DFT results

CrPt3 in P63/mmc by MACE-MPA-0 (machine-learned potential) => frequency of the lowest Γ-point optical mode (negative values denote imaginary frequencies) 49.66 cm⁻¹
MnFe2PdNi2 in P4mm by PBEsol => frequency of the lowest Γ-point optical mode (negative values denote imaginary frequencies) 95.29 cm⁻¹
Cu3InSe4 in I-42m by PBEsol => frequency of the lowest Γ-point optical mode (negative values denote imaginary frequencies) 64.13 cm⁻¹
LaHf₂Ir₂ in #139 by PET-OMAD-S (machine-learned potential) => frequency of the lowest Γ-point optical mode (negative values denote imaginary frequencies) 49.03 cm⁻¹
BaCoSi₂ in #59 by PBEsol => frequency of the lowest Γ-point optical mode (negative values denote imaginary frequencies) 79.03 cm⁻¹
Rh₃Co₄ in #160 by MACE-MPA-0 (machine-learned potential) => frequency of the lowest Γ-point optical mode (negative values denote imaginary frequencies) 58.52 cm⁻¹
Sc₂ZrNiAu₂Al₃ in #38 by PET-OMat-S (machine-learned potential) => frequency of the lowest Γ-point optical mode (negative values denote imaginary frequencies) 90.63 cm⁻¹
WNiAl in #65 by PBEsol => frequency of the lowest Γ-point optical mode (negative values denote imaginary frequencies) 127.0 cm⁻¹
Pt₂Ni₅ in #12 by PBEsol => frequency of the lowest Γ-point optical mode (negative values denote imaginary frequencies) 109.0 cm⁻¹
ScCoFeGe₂ in #119 by SevenNet-l3i5 (machine-learned potential) => frequency of the lowest Γ-point optical mode (negative values denote imaginary frequencies) 102.9 cm⁻¹
GaAl4AsSb4 in R3m by PET-OMat-S (machine-learned potential) => frequency of the lowest Γ-point optical mode (negative values denote imaginary frequencies) 36.02 cm⁻¹
CoIn₂ in #140 by PBEsol => frequency of the lowest Γ-point optical mode (negative values denote imaginary frequencies) 42.88 cm⁻¹
Au₃Ag₂In₂ in #2 by PBEsol (remark: doubtful: it relaxed to a cell whose proportions differ from the given one's by over 8%) => frequency of the lowest Γ-point optical mode (negative values denote imaginary frequencies) 46.43 cm⁻¹
Ti₈Al in #139 by PBEsol => frequency of the lowest Γ-point optical mode (negative values denote imaginary frequencies) 132.6 cm⁻¹
Cs₂SrSn₂Se₄ in #12 by SG4 => frequency of the lowest Γ-point optical mode (negative values denote imaginary frequencies) 29.88 cm⁻¹
HfPtPd2 in I4/mmm by PBEsol => frequency of the lowest Γ-point optical mode (negative values denote imaginary frequencies) 118.6 cm⁻¹